Computed values

Calculations on an unsupported (101) nanosheet comprising 6 cationic layers of t-HfO2 (P42/nmc) (indexing cell 3.6 Å × 3.6 Å × 5.2 Å, H2O uptake of 2 per 45 Å² per side) with PBEsol on r2SCAN+rVV10 geometries (remark: not checked against measurements; sensitive to the arrangement of H) yield a size of the vacuum-level shift from one face to the other of 0.07 eV.

With r2SCAN on r2SCAN+rVV10 geometries, we obtain for an m-Hf0.5Zr0.5O2 (111) slab in vacuum (P21/c, 3 cation layers) (alternating planes of hafnium and zirconium, uptake of 4 H2O per 49 Å² cell on each face) (remark: not checked against measurements; sensitive to the arrangement of H) a size of the vacuum-level shift from one face to the other of 0.11 eV.

With LDA on r2SCAN+rVV10 geometries, we obtain for a freestanding (100)-oriented ZrO2 thin film 6 cation layers thick, cut from the ferroelectric orthorhombic Pca2_1 phase (polar axis [001], HF-covered surfaces (2 HF/26 Å² each)) (remark: not checked against measurements; sensitive to the arrangement of H) a size of the vacuum-level shift from one face to the other of 0.00 eV.

With r2SCAN+rVV10, we obtain for the 6-cation-layer rutile (P42/mnm) TiO2(101) slab in vacuum ((2×1) surface cell of 50 Å², 5 H2O adsorbed per side) (remark: not checked against measurements; some molecules are loosely bound and turn easily; sensitive to the arrangement of H) a size of the vacuum-level shift from one face to the other of 0.27 eV and an ionization energy shift with respect to the bare film (referenced to the bulk band edge, average of both faces) of -0.89 eV.

With LDA on r2SCAN+rVV10 geometries, we obtain for a free-standing (11-20) film of 6 cation layers cut from α (corundum, R-3c) Al2O3 (indexed on a 4.8 × 4.8 × 13.0 Å cell, with 2 NH3 taken up on each face per 36 Å² cell) (remark: not checked against measurements; sensitive to the arrangement of H) a size of the vacuum-level shift from one face to the other of 0.00 eV.

Calculations on a free-standing (-201) nanosheet of β-Ga2O3 (C2/m) containing 6 layers of cations (indexing cell 12.2 × 3.0 × 5.8 Å, surface cell 2×1, H2O coverage per face: 2 per 45 Å²) with r2SCAN on r2SCAN+rVV10 geometries (remark: not checked against measurements; sensitive to the arrangement of H) yield a size of the vacuum-level shift from one face to the other of 0.01 eV.

Calculations on an unsupported 6-cation-layer slab model of the (100) surface of cubic fluorite CeO2 (Fm-3m) (with 1 adsorbed H2O per face in a 29 Å² surface unit cell) with r2SCAN on r2SCAN+rVV10 geometries (remark: not checked against measurements; sensitive to the arrangement of H) yield a size of the vacuum-level shift from one face to the other of 0.00 eV.